With DFT (LDA), we obtain for orthorhombic IrBaO2 [Cmcm, orthorhombic] (remark: doubtful: it includes the strain energy of another functional's geometry) a formation energy of -1.81 eV/atom.
With DFT-PBEsol, we obtain for orthorhombic Ni2La3N3SbP [Cmcm, orthorhombic] a formation energy of -1.07 eV/atom.
With r²SCAN+rVV10, we obtain for BaSbSe2F [P21/c] (remark: doubtful: it includes the strain energy of another functional's geometry) a formation energy of -1.95 eV/atom.
With SevenNet-l3i5 (machine-learned potential), we obtain for monoclinic ordered Cs0.5Rb0.5InO [Cm, monoclinic] a formation energy of -1.07 eV/atom.